crystal, system, theory, remark, result
non-crystalline GeSe2, "reaction Ge-Se + H2S → Ge-SH + H-Se of one molecule with one Ge-Se bond, at one 2.36 Å bond picked as typical, with the attacked Ge bonded to 4 Se, and the leaving Se to 2 Ge at an angle of 102° to the bond, at the transition state", r²SCAN+rVV10, a learned potential made the glass, imaginary vibrational frequency with the remaining glass atoms frozen 136 cm⁻¹; Ge(attacked)–Se(leaving) distance 2.84 Å; d(Ge–S) between the attacked atom and the S from the molecule 2.36 Å; distance of the transferred hydrogen atom from the molecule's sulfur atom 1.45 Å; interatomic distance between the departing Se and the migrating H 2.01 Å
a-SiO_x with x = 1.5 (simulation cell: Si44O66), "reaction Si-O + H2 → Si-H + H-O of one molecule with one Si-O bond, at one 1.63 Å bond picked as typical, with the attacked Si bonded to 3 O and 1 Si, and the leaving O to 2 Si at an angle of 146° to the bond, at the transition state", r²SCAN+rVV10, the glass is a bond-switching model, imaginary vibrational frequency with the remaining glass atoms frozen 652 cm⁻¹; Si(attacked)–O(leaving) distance 1.86 Å; Si···H separation of the attacked centre and the guest molecule's attacking atom 1.66 Å; d(H_attacking–H_transferred) 1.26 Å; interatomic distance between the departing O and the migrating H 1.06 Å
non-crystalline Si4O5N2, "reaction Si-O + H2 → Si-H + H-O of one molecule with one Si-O bond, at one 1.69 Å bond picked for a low transition state, with the attacked Si bonded to 3 N and 1 O, and the leaving O to 2 Si at an angle of 94° to the bond, at the transition state", r²SCAN+rVV10, a learned potential made the glass; other bonds change too, imaginary vibrational frequency with the remaining glass atoms frozen 706 cm⁻¹; Si(attacked)–O(leaving) distance 2.08 Å; Si···H separation of the attacked centre and the guest molecule's attacking atom 1.67 Å; d(H_attacking–H_transferred) 0.88 Å; interatomic distance between the departing O and the migrating H 1.43 Å